First-principles data

With DFT-HSE06, we obtain for GaAlTe$_3$ in R32 a N(E) within ~0.2 eV of E$_F$ of 0.053 states/eV per atom. Calculations on Mg$_3$Rh$_2$Cu in Cmmm with DFT-PBEsol yield a mean atomic volume of 14.7 Å³ per atom. Calculations on Sr2CdSi in Amm2 with DFT-PBEsol yield a ν$_{VRH}$ of 0.255, a v$_L$ (polycrystal) of 3.789 km/s, an isotropic aggregate V$_S$ of 2.174 km/s and a Debye temperature Θ$_D$ from the average sound velocity of 229.7 K. Calculations on WInO$_4$ in Cmmm with DFT-PBEsol (remark: without LO-TO splitting) yield a maximum zone-center phonon frequency (no LO-TO splitting) of 786 cm-1.